DFT results

PBEsol gives a (0001)-oriented AsSn3Te2 surface (P-3m1, #164) a specific surface energy of 0.36 J/m2.
r2SCAN predicts that the (001) surface plane of wulfenite (MoO4Pb) (I41/a, #88) has a specific surface energy of 0.32 J/m2.
r2SCAN gives a (010)-oriented Ge2Nd2PbZn6 surface (Amm2, #38) a specific surface energy of 0.90 J/m2.
r2SCAN predicts that a (104)-oriented CaCuNiP2 surface (P4/nmm, #129) (spin-paired calculation) has a specific surface energy of 0.89 J/m2.
r2SCAN+rVV10 predicts that a (02-21)-oriented O3ScY surface (R-3, #148) (remark: perhaps lowered by a distortion) has a specific surface energy of 1.58 J/m2.
r2SCAN gives a (20-21)-oriented AsCo3Ge2Mn3 surface (P-62m, #189) a specific surface energy of 1.37 J/m2.
r2SCAN gives a (103)-oriented Cu2ScSi2 surface (I4/mmm, #139) a specific surface energy of 1.42 J/m2.
r2SCAN gives the (110) surface of B2 WMo (Pm-3m) a specific surface energy of 3.28 J/m2.